formula & symmetry & functional & average volume per atom [Å³ per atom] \\
\hline
Si3As4 & P-43m & r2SCAN meta-GGA & 22 \\
Ru2YP2 & I4/mmm & MACE-MPA-0 (machine-learned potential) & 16 \\